DFT results

We ran r2SCAN+rVV10 on hexagonal WMoSe2S2 (space group P-6m2) and found that its energy relative to competing phases is 45 meV atom⁻¹ and its crystal binding energy relative to isolated atoms is 5.10 eV per atom. When tetragonal TaNb2O6 (space group P4_2/mnm) is calculated with DFT (r2SCAN), the energy relative to competing phases is 37 meV atom⁻¹ and the DOS(EF) is 0.24 per eV per atom. We ran DFT (r2SCAN) on orthorhombic KGa3O5 (space group Pna2_1) and found that its energy relative to competing phases is 36 meV atom⁻¹.